Within r2SCAN+rVV10, Ca(BC<sub>4</sub>N<sub>4</sub>)<sub>2</sub>·3H<sub>2</sub>O (P-1, No. 2) is found to have a hole mass m<sub>h</sub> at 3 degrees from [01−1] of 21 mₑ.